crystal; symmetry; case; functional; remark; result
monoclinic O₂Zr; P2₁/c, no. 14; O-site F (F_O), Wyckoff position 4e, coordinated by 3 Zr and 1 O at 2.21 Å on average, chemical potentials chosen to minimize the formation energy, μ_F = -4.97 eV and μ_O = -5.42 eV referenced to the elements; r²SCAN with HSE06 band edges + a polaron self-interaction correction; not checked against measurements; formation energy in the 0 charge state with the Fermi level at the valence band maximum 0.54 eV
gamma-InSe; R3m, no. 160; Se-site Br (Br_Se), 3a site, 3-fold coordinated by In, average neighbour distance 2.65 Å, at the chemical potentials giving the lowest formation energy, μ_Br = -1.27 eV and μ_Se = -1.1 eV referenced to the elements; r²SCAN+rVV10 with HSE06 band edges + a hydrogenic model with r²SCAN's band mass; not checked against measurements; formation energy in the 0 charge state with the Fermi level at the valence band maximum 1.12 eV
tetragonal rutile O₂Sn; -; Sn-site Au (Au_Sn), optimal growth conditions for doping, Au at 0 eV and Sn at -3.41 eV on a chemical-potential scale where the pure elements are 0; r²SCAN with HSE06 band edges; not checked against measurements; "formation energy in the +1 charge state with the Fermi level at the valence band maximum 1.22 eV; formation energy in the -1 charge state with the Fermi level at the valence band maximum 6.03 eV; defect formation energy E^f for a mid-gap Fermi level 2.65 eV"
2H-Se₂W; P6₃/mmc, no. 194; interstitial Zn atom (Znᵢ), under the most favourable growth conditions for the dopant, Δμ_Zn = -0.74 eV relative to the elemental phase; r²SCAN+rVV10 with HSE06 band edges; "a lower state may be missing; not checked against measurements"; "formation energy in the +2 charge state with the Fermi level at the valence band maximum 1.57 eV; formation energy in the +1 charge state with the Fermi level at the valence band maximum 2.04 eV; formation energy in the 0 charge state with the Fermi level at the valence band maximum 2.84 eV; defect formation energy E^f for a mid-gap Fermi level 2.79 eV"
wurtzite AlN; -; interstitial Ta atom (Taᵢ), chemical potentials referenced to the elemental phases; DFT-HSE06; "a lower state may be missing; a hybrid suits this metal reservoir poorly; not checked against measurements"; formation energy in the -1 charge state with the Fermi level at the valence band maximum 16.78 eV
rhombohedral Sb2Te3; R-3m; Ga on Sb's site, in the growth that favours it most, with chemical potentials relative to the elements of -0.62 eV for Ga and 0 eV for Sb; r²SCAN+rVV10 with HSE06 band edges; "an unsure finite-size correction; not checked against measurements"; "formation energy in the 0 charge state with the Fermi level at the valence band maximum 0.62 eV; formation energy in the -1 charge state with the Fermi level at the valence band maximum 0.76 eV; formation energy in the -2 charge state with the Fermi level at the valence band maximum 0.95 eV; defect formation energy E^f for a mid-gap Fermi level 0.52 eV"
indium aluminum nitride InAl₇N₈; Cm, no. 8; Al-site Ti (Ti_Al), ordered alloy, Wyckoff position 4b coordinated by 4 N atoms at 1.90 Å on average, with Ti and Al chemical potentials of -3.77 and -3.06 eV referenced to the pure elements; r²SCAN with HSE06 band edges; not checked against measurements; "formation energy in the +1 charge state with the Fermi level at the valence band maximum -1.68 eV; formation energy in the 0 charge state with the Fermi level at the valence band maximum 1.92 eV; formation energy in the -1 charge state with the Fermi level at the valence band maximum 6.70 eV; defect formation energy E^f for a mid-gap Fermi level 0.59 eV"
α-GeTe; R3m; Al on Ge's site, in the growth that favours it most, with chemical potentials relative to the elements of -1.22 eV for Al and 0 eV for Ge; r²SCAN+rVV10 with HSE06 band edges; not checked against measurements; "formation energy in the +1 charge state with the Fermi level at the valence band maximum 0.85 eV; formation energy in the 0 charge state with the Fermi level at the valence band maximum 1.06 eV; formation energy in the -1 charge state with the Fermi level at the valence band maximum 1.47 eV; defect formation energy E^f for a mid-gap Fermi level 1.06 eV"
zinc-blende AlAs; F-43m; F on As's site, in the growth that favours it most, with chemical potentials relative to the elements of -5.17 eV for F and -1.25 eV for As; r²SCAN with HSE06 band edges; "an unsure finite-size correction; not checked against measurements"; formation energy in the -3 charge state with the Fermi level at the valence band maximum 10.08 eV
zinc-blende InP; -; interstitial As atom (Asᵢ), under the most favourable growth conditions for the dopant, Δμ_As = -0.02 eV relative to the elemental phase; r²SCAN+rVV10 with HSE06 band edges; "a lower state may be missing; the guest may have taken a host atom's site; not checked against measurements"; "formation energy in the +2 charge state with the Fermi level at the valence band maximum 2.11 eV; formation energy in the +1 charge state with the Fermi level at the valence band maximum 2.37 eV; formation energy in the 0 charge state with the Fermi level at the valence band maximum 3.15 eV; defect formation energy E^f for a mid-gap Fermi level 3.08 eV"
magnesium oxide MgO; Fm-3m, no. 225; Mg-site Y (Y_Mg), optimal growth conditions for doping, Y at -0.77 eV and Mg at 0 eV on a chemical-potential scale where the pure elements are 0; r²SCAN with HSE06 band edges + a polaron self-interaction correction; not checked against measurements; formation energy in the 0 charge state with the Fermi level at the valence band maximum 3.12 eV
LiNbO3-type LiO₃Ta; -; O-site Si (Si_O), optimal growth conditions for doping, Si at -0.76 eV and O at -4.2 eV on a chemical-potential scale where the pure elements are 0; r²SCAN with HSE06 band edges; "an unsure finite-size correction; not checked against measurements"; "formation energy in the +6 charge state with the Fermi level at the valence band maximum -19.53 eV; formation energy in the +5 charge state with the Fermi level at the valence band maximum -15.24 eV; defect formation energy E^f for a mid-gap Fermi level -3.22 eV"
4H-CSi; -; Si-site Sb (Sb_Si), Wyckoff 2b site with 4 C neighbours, mean distance 1.89 Å, under the most favourable growth conditions, Δμ_Sb = 0 eV and Δμ_Si = -0.59 eV relative to the elemental phases; r²SCAN with HSE06 band edges + a hydrogenic model with r²SCAN's band mass; not checked against measurements; formation energy in the 0 charge state with the Fermi level at the valence band maximum 4.57 eV
rutile O₂Ti; P4₂/mnm, no. 136; interstitial H atom (Hᵢ), under the most favourable growth conditions for the dopant, Δμ_H = -0.71 eV relative to the elemental phase; r²SCAN with HSE06 band edges; not checked against measurements; "formation energy in the +1 charge state with the Fermi level at the valence band maximum -1.96 eV; defect formation energy E^f for a mid-gap Fermi level -0.27 eV"
hafnium zirconium oxide HfZrO₄; P2₁, no. 4; Hf-site Cr (Cr_Hf), ordered alloy, chemical potentials referenced to the elemental phases; DFT-HSE06; "a hybrid suits this metal reservoir poorly; not checked against measurements"; formation energy in the -2 charge state with the Fermi level at the valence band maximum 12.15 eV
h-BN; P6₃/mmc, no. 194; B-site Gd (Gd_B), optimal growth conditions for doping, Gd at -2.83 eV and B at -1.77 eV on a chemical-potential scale where the pure elements are 0; r²SCAN+rVV10 with HSE06 band edges; "not converged with the cell's size; the guest's 4f shell is frozen; not checked against measurements"; "formation energy in the 0 charge state with the Fermi level at the valence band maximum 4.57 eV; formation energy in the -1 charge state with the Fermi level at the valence band maximum 9.64 eV; formation energy in the -2 charge state with the Fermi level at the valence band maximum 15.48 eV; defect formation energy E^f for a mid-gap Fermi level 4.57 eV"
monoclinic HfO2; P21/c; La on Hf's site, in the growth that favours it most, with chemical potentials relative to the elements of -8.08 eV for La and -9.21 eV for Hf; r²SCAN with HSE06 band edges; not checked against measurements; "formation energy in the +1 charge state with the Fermi level at the valence band maximum 2.59 eV; formation energy in the -1 charge state with the Fermi level at the valence band maximum 4.06 eV; defect formation energy E^f for a mid-gap Fermi level 1.22 eV"
zinc-blende AsB; -; As-site H (H_As), optimal growth conditions for doping, H at -0.71 eV and As at 0 eV on a chemical-potential scale where the pure elements are 0; r²SCAN with HSE06 band edges; "a lower state may be missing; not checked against measurements"; "formation energy in the 0 charge state with the Fermi level at the valence band maximum 5.16 eV; defect formation energy E^f for a mid-gap Fermi level 5.16 eV"
alpha-GeSe; Pnma, no. 62; Se-site Si (Si_Se), optimal growth conditions for doping, Si at -0.61 eV and Se at -0.45 eV on a chemical-potential scale where the pure elements are 0; r²SCAN+rVV10 with HSE06 band edges; not checked against measurements; "formation energy in the 0 charge state with the Fermi level at the valence band maximum 2.81 eV; formation energy in the -1 charge state with the Fermi level at the valence band maximum 3.35 eV; formation energy in the -2 charge state with the Fermi level at the valence band maximum 3.76 eV; defect formation energy E^f for a mid-gap Fermi level 2.40 eV"
beta-MoSi₂; P6₂22, no. 180; Si-site B (B_Si), optimal growth conditions for doping, B at -0.05 eV and Si at -0.03 eV on a chemical-potential scale where the pure elements are 0; r²SCAN with HSE06 band edges; "an unsure finite-size correction; not checked against measurements"; "formation energy in the -1 charge state with the Fermi level at the valence band maximum 1.30 eV; defect formation energy E^f for a mid-gap Fermi level 1.03 eV"
wurtzite InN; P6₃mc, no. 186; interstitial W atom (Wᵢ), at Δμ(W) = -1.09 eV vs. the element; r²SCAN with HSE06 band edges; "an unsure finite-size correction; a lower state may be missing; the guest may have taken a host atom's site; not checked against measurements"; "formation energy in the +6 charge state with the Fermi level at the valence band maximum 0.00 eV; defect formation energy E^f for a mid-gap Fermi level 2.03 eV"
tetragonal O₃PbTi; -; O-site P (P_O), Wyckoff 1b, 1 × Ti at ⟨d⟩ = 1.76 Å, all Δμ = 0 relative to the elements; DFT-HSE06; not checked against measurements; formation energy in the -1 charge state with the Fermi level at the valence band maximum 7.33 eV
wurtzite CdSe; P63mc; P on Cd's site, in the growth that favours it most, with chemical potentials relative to the elements of 0 eV for P and -1.15 eV for Cd; r²SCAN+rVV10 with HSE06 band edges; "an unsure finite-size correction; not checked against measurements"; formation energy in the +3 charge state with the Fermi level at the valence band maximum 0.41 eV
Al7BN8; Cm; Ti on Al's site, an ordered alloy, on the 4b site with 4 N neighbours at a mean 1.90 Å, in the growth that favours it most, with chemical potentials relative to the elements of -1.89 eV for Ti and -1.25 eV for Al; r²SCAN with HSE06 band edges; "the host itself is unstable; the chemical potentials are unsure; not checked against measurements"; "formation energy in the +1 charge state with the Fermi level at the valence band maximum -1.65 eV; formation energy in the 0 charge state with the Fermi level at the valence band maximum 1.75 eV; formation energy in the -1 charge state with the Fermi level at the valence band maximum 6.16 eV; formation energy in the -2 charge state with the Fermi level at the valence band maximum 10.95 eV; formation energy in the -3 charge state with the Fermi level at the valence band maximum 16.40 eV; defect formation energy E^f for a mid-gap Fermi level 0.89 eV"
quartz-type GeO₂; -; interstitial Mo atom (Moᵢ), chemical potentials referenced to the elemental phases; DFT-HSE06; "a lower state may be missing; an unsure finite-size correction; a hybrid suits this metal reservoir poorly; not checked against measurements"; formation energy in the +6 charge state with the Fermi level at the valence band maximum -9.70 eV
B-O₅Ta₂; -; O-site Cl (Cl_O), at the 4e position coordinated by 2 Ta atoms, mean bond length 1.91 Å, optimal growth conditions for incorporation, with Cl and O chemical potentials of -2.05 and -4.21 eV referenced to the pure elements; r²SCAN with HSE06 band edges; "not converged with the cell's size; not checked against measurements"; "formation energy in the +1 charge state with the Fermi level at the valence band maximum -2.55 eV; defect formation energy E^f for a mid-gap Fermi level -0.18 eV"
dysprosium oxide Dy₂O₃; Ia-3, no. 206; O-site S (S_O), optimal growth conditions for doping, S at -0.59 eV and O at -2.25 eV on a chemical-potential scale where the pure elements are 0; r²SCAN with HSE06 band edges; "an unsure finite-size correction; the guest's 4f shell is frozen; not checked against measurements"; "formation energy in the +6 charge state with the Fermi level at the valence band maximum -4.62 eV; formation energy in the +5 charge state with the Fermi level at the valence band maximum -2.98 eV; formation energy in the +4 charge state with the Fermi level at the valence band maximum -2.92 eV; formation energy in the +3 charge state with the Fermi level at the valence band maximum -1.31 eV"
gallium aluminum nitride GaAl₇N₈; Cm, no. 8; interstitial Cr atom (Crᵢ), ordered phase of the alloy, optimal growth conditions for incorporation, Cr chemical potential -0.46 eV relative to its elemental reference; r²SCAN with HSE06 band edges; "a lower state may be missing; an unsure finite-size correction; not checked against measurements"; "formation energy in the +4 charge state with the Fermi level at the valence band maximum -0.15 eV; formation energy in the +3 charge state with the Fermi level at the valence band maximum -0.57 eV; formation energy in the +2 charge state with the Fermi level at the valence band maximum 1.37 eV; defect formation energy E^f for a mid-gap Fermi level 6.60 eV"
sinoite (N₂OSi₂); -; interstitial As atom (Asᵢ), chemical potentials referenced to the elemental phases; DFT-HSE06; "a lower state may be missing; not checked against measurements"; "formation energy in the -1 charge state with the Fermi level at the valence band maximum 9.53 eV; formation energy in the -3 charge state with the Fermi level at the valence band maximum 19.20 eV"
calcium fluoride CaF₂; Fm-3m, no. 225; Ca-site P (P_Ca), optimal growth conditions for doping, P at 0 eV and Ca at -5.93 eV on a chemical-potential scale where the pure elements are 0; r²SCAN with HSE06 band edges; "an unsure finite-size correction; not checked against measurements"; "formation energy in the +3 charge state with the Fermi level at the valence band maximum -9.45 eV; formation energy in the -3 charge state with the Fermi level at the valence band maximum 24.70 eV; formation energy in the -4 charge state with the Fermi level at the valence band maximum 32.42 eV"
CuAu-ordered AlAs₂Ga; P-4m2, no. 115; Al-site Y (Y_Al), alloy with ordered site occupancies, growth conditions best suited to forming the defect, μ_Y − μ_Y(elemental) = -3.64 eV, μ_Al − μ_Al(elemental) = -1.25 eV; r²SCAN with HSE06 band edges; not checked against measurements; "formation energy in the 0 charge state with the Fermi level at the valence band maximum 2.26 eV; formation energy in the -2 charge state with the Fermi level at the valence band maximum 6.84 eV; defect formation energy E^f for a mid-gap Fermi level 2.26 eV"
yttrium aluminum nitride YAl₃N₄; Cm, no. 8; Al-site Co (Co_Al), chemically ordered alloy, host site 2a with 4-fold N coordination, d_avg = 1.96 Å, in the growth limit that most favors the defect, μ_Co = 0 eV and μ_Al = -2.23 eV vs. the elements; r²SCAN with HSE06 band edges; "the host itself is unstable; the chemical potentials are unsure; not checked against measurements"; "formation energy in the +2 charge state with the Fermi level at the valence band maximum 0.23 eV; formation energy in the +1 charge state with the Fermi level at the valence band maximum 0.82 eV; formation energy in the 0 charge state with the Fermi level at the valence band maximum 1.73 eV; formation energy in the -1 charge state with the Fermi level at the valence band maximum 3.52 eV; formation energy in the -2 charge state with the Fermi level at the valence band maximum 7.08 eV; defect formation energy E^f for a mid-gap Fermi level 1.66 eV"